Calculated properties

AgFe$_2$In$_3$ [P4/mmm, no. 123] was studied in PBEsol+SOC, where its density of states within about 0.2 eV of the Fermi energy equals 0.944 states/eV per atom, its largest single-site spin moment (m$_{max}$) equals 2.128 Bohr magnetons and its maximum absolute site-resolved orbital moment m$_{orb}$ equals 0.106 Bohr magnetons.
CSr$_3$ [Cmme, no. 67] (at 1 GPa) was studied in N12, where its density of states within about 0.2 eV of the Fermi energy equals 1.027 states/eV per atom.
BV [Pnma, no. 62] (at the lattice parameters of MnB) was studied in DFT-r2SCAN, where its density of states within about 0.2 eV of the Fermi energy equals 0.218 states/eV per atom.
InOPZn [Pmc2$_1$, no. 26] (uniaxially strained by -2.25% along [100]) was studied in WC, where its density of states within about 0.2 eV of the Fermi energy equals 0.096 states/eV per atom.
AgV$_7$ [Im$\bar{3}$m, no. 229] was studied in DFT-HSE06, where its density of states within about 0.2 eV of the Fermi energy equals 0.942 states/eV per atom.
Mn5Fe4Ni [P4/mmm] was studied in DFT-PBEsol, where its density of states within about 0.2 eV of the Fermi energy equals 1.127 states/eV per atom, its spin polarization near the Fermi level equals 49.97 %, its largest single-site spin moment (m$_{max}$) equals 2.765 Bohr magnetons, its MCA energy (positive for easy-axis anisotropy) equals -0.021 meV per atom, its uniaxial magnetocrystalline anisotropy constant K$_u$ (positive for easy axis) equals -0.306 MJ/m³ and its local orbital moment on the most magnetic species equals 0.014 Bohr magnetons.
Within DFT-HSE06, Au8Ag [I4/mmm] (+1% uniaxial strain along [110], other dimensions held) (remark: doubtful) is found to have a density of states within about 0.2 eV of the Fermi energy of 0.238 states/eV per atom.
Within optB88-vdW+SOC, RuNiPtIn [F-43m] is found to have a density of states within about 0.2 eV of the Fermi energy of 1.370 states/eV per atom, a largest single-site spin moment (m$_{max}$) of 0.725 Bohr magnetons and a maximum absolute site-resolved orbital moment m$_{orb}$ of 0.090 Bohr magnetons.